Task: estimate the AM05 result for the (100) CO₅Sc₅ surface in C2/m (thickness t = 9.4 Å) (remark: doubtful: it includes the strain energy of another functional's geometry).
Answer: surface energy 2.48 J/m2

Q: What does MACE-MPA-0 (machine-learned potential) give for the (001) MoO₆Sn₂ surface in P4₂/mnm (thickness t = 4.9 Å)?
A: The surface energy is 1.50 J/m2.

Q: What does vdW-DF-cx give for the (110) surface of La3Pt2Si4 in C2/m (7.8 Å film) (remark: doubtful: it includes the strain energy of another functional's geometry)?
A: The surface energy is 1.56 J/m2.

Q: What does PET-OMat-S (machine-learned potential) give for the (100) BeCdSe₂ surface in Pna2₁ (thickness t = 13.5 Å)?
A: The surface energy is 0.29 J/m2.

Q: What does EAM (force field) give for the (010) AgMo₃ surface in Cmmm (thickness t = 4.3 Å)?
A: The surface energy is 1.73 J/m2.

Q: What does r²SCAN give for the (100) surface of BaSiTe3 in P-1 (11.3 Å film)?
A: The surface energy is 0.12 J/m2.

Task: estimate the PBEsol result for the (112̄0) AlInTe₂ surface in R3m (thickness t = 10.1 Å).
Answer: surface energy 0.31 J/m2

Q: What does PBEsol give for the (001) surface of Sc3BiTe2 in I4/mmm (8.8 Å film)?
A: The surface energy is 0.46 J/m2.

Q: What does HISS give for the (10-10) surface of IrPd2Te6 in P-31m (18.5 Å film) (remark: doubtful: it includes the strain energy of another functional's geometry)?
A: The surface energy is 0.57 J/m2.

Task: estimate the rev-vdW-DF2 result for the (100) AlGa₄PSb₄ surface in Imm2 (thickness t = 8.5 Å) (remark: doubtful: it includes the strain energy of another functional's geometry).
Answer: surface energy 0.60 J/m2

Task: estimate the PBEsol result for the (010) surface of MgLa2IrO6 in P21/c (8.4 Å film).
Answer: surface energy 1.46 J/m2

Q: What does PBEsol give for the (110) Al₃Co₂Nb surface in P4/mmm (thickness t = 6.0 Å)?
A: The surface energy is 2.34 J/m2.

Q: What does r2SCAN+D3(BJ) give for the (100) gallium(III) arsenide surface in P4₂/mnm (thickness t = 17.3 Å)?
A: The surface energy is 0.59 J/m2.
Experimentally, GaAs (zinc-blende, F-43m) has a surface energy of 0.86 J/m² ((110) face).

Q: What does PBEsol give for the (112̄0) HfN₂Zn surface in P3m1 (thickness t = 4.8 Å)?
A: The surface energy is 1.79 J/m2.

Q: What does r²SCAN give for the (110) Al₃V₂ surface in P4/m (thickness t = 8.5 Å)?
A: The surface energy is 2.32 J/m2.

Task: estimate the LDA result for the (001) HfPd₂Pt surface in Cmcm (thickness t = 4.6 Å) (remark: doubtful: it includes the strain energy of another functional's geometry).
Answer: surface energy 2.17 J/m2

Task: estimate the r2SCAN+SOC result for the (10-10) surface of CaLa2Ag6 in P6/mmm (14.3 Å film) (remark: doubtful: it includes the strain energy of another functional's geometry).
Answer: surface energy 1.00 J/m2

Task: estimate the rev-vdW-DF2 result for the (100) Ag₈Y surface in I4/mmm (thickness t = 8.8 Å) (remark: doubtful: it includes the strain energy of another functional's geometry).
Answer: surface energy 1.09 J/m2

Task: estimate the r²SCAN result for the (100) As₂CsNaPt surface in Cmcm (thickness t = 10.2 Å).
Answer: surface energy 0.37 J/m2

Task: estimate the PBEsol result for the (110) AuGeLa₂ surface in Fm3̄m (thickness t = 10.5 Å).
Answer: surface energy 0.79 J/m2

Task: estimate the PET-OMAD-S+D3(BJ) (machine-learned potential) result for the (010) N₃WY surface in Pmc2₁ (thickness t = 17.7 Å).
Answer: surface energy 1.62 J/m2

Q: What does PBEsol give for the (100) AgCa₂In surface in Pmma (thickness t = 10.5 Å)?
A: The surface energy is 0.67 J/m2.

Task: estimate the optB86b-vdW result for the (110) surface of AuAgSb in F-43m (4.5 Å film) (remark: doubtful: it includes the strain energy of another functional's geometry).
Answer: surface energy 0.81 J/m2

Q: What does r2SCAN+D3(BJ)-ATM give for the (100) PdSr₂ surface in I4/mcm (thickness t = 11.1 Å)?
A: The surface energy is 0.42 J/m2.